Computed values

formula; case; functional; remark; result
interface-adjacent O vacancy in the Al2O3/4H-SiC(0001) heterostructure; 1.8 Å deep in a-Al2O3 on C-face 4H-SiC (000-1), interface 2, 3 Al neighbours; HSE06 hybrid DFT; "one site in one model; this method missed its lab check"; A_iso(27Al) of the atom with the highest spin population, q = -1 -14.9 MHz
near-interface O vacancy in Al2O3/Al0.25Ga0.75N(0001); Al0.25Ga0.75N(000-1)/a-Al2O3, N face, interface 2, 1.7 Å into a-Al2O3, site coordinated by 3 Al; HSE06 hybrid DFT; "one site in one model; this method missed its lab check"; A_iso(27Al) of the atom with the highest spin population, q = +1 323.7 MHz
an O vacancy near the interface of amorphous Al2O3 on amorphous SiO2; 4.1 Å into the amorphous Al2O3 from interface 2, at a site bonded to 3 Al; HSE06 hybrid DFT; "one site in one model; the carrier is trapped on other atoms nearby; this method missed its lab check"; A_iso(27Al) of the atom with the highest spin population, q = +1 1422.0 MHz
oxygen vacancy (V_O) close to the interface between amorphous Al2O3 and amorphous InGaZn4O7; a-Al2O3 side, 3.9 Å from interface 2, site with 4 Al nearest neighbors; HSE06 hybrid DFT; "one site in one model; this method missed its lab check"; A_iso(27Al) of the atom with the highest spin population, q = +1 340.0 MHz
near-interface O vacancy in Al2O3/GaN(0001); GaN(000-1)/a-Al2O3, N face, interface 2, 2.9 Å into a-Al2O3, site coordinated by 3 Al; HSE06 hybrid DFT; "one site in one model; this method missed its lab check"; A_iso(27Al) of the atom with the highest spin population, q = +1 415.2 MHz
V_O with added H near the a-Al2O3/a-InGaZnO4 interface; 2.0 angstroms inside the Al2O3 (amorphous) from interface 1; HSE06 hybrid DFT; "one site in one model; the passivant doesn't stay bonded at the defect; its depth differs with its charge; this method missed its lab check"; A_iso(27Al) of the atom with the highest spin population, q = +2 286.0 MHz
oxygen vacancy (V_O) close to the interface between amorphous Al2O3 and amorphous In3GaZn2O8; a-Al2O3 side, 4.2 Å from interface 1, site with 3 Al nearest neighbors; HSE06 hybrid DFT; "one site in one model; this method missed its lab check"; A_iso(27Al) of the atom with the highest spin population, q = +1 168.1 MHz
oxygen vacancy (V_O) close to the interface between amorphous Al2O3 and amorphous InGa3Zn2O8; a-Al2O3 side, 4.2 Å from interface 1, site with 4 Al nearest neighbors; HSE06 hybrid DFT; "one site in one model; this method missed its lab check"; A_iso(27Al) of the atom with the highest spin population, q = +1 452.4 MHz